Simulation summary

## AgAu6Al2 [Amm2]
r2SCAN results
states at Fermi level with spin-orbit coupling: 0.23 per eV per atom

## La6CP2S3 [C2/m]
r2SCAN+rVV10 results
shear modulus: 48.5 GPa
Young's modulus: 122 GPa
Poisson ratio: 0.26
density: 5.44 g/cm³
hydrostatic bulk modulus: 84.1 GPa
universal anisotropy index: 0.91

## Ba2Pd6GaSb [R-3m], recoil-free γ-ray resonance absorption by antimony-121
r2SCAN results
isomer shift against InSb (Sb): 2.71 mm/s
quadrupole coupling (Sb): -2.54 mm/s
field gradient Vzz (Sb): 5.80 ×10²¹ V/m²
field gradient's asymmetry (Sb): 0.00

## Y2Ag3Zn [Fmmm]
r2SCAN results
field gradient Vzz (Zn): 8.96 ×10²¹ V/m²
field gradient's asymmetry (Zn): 0.06
quadrupole coupling size (Zn): 26.4 MHz
highest NQR line (Zn): 7.93 MHz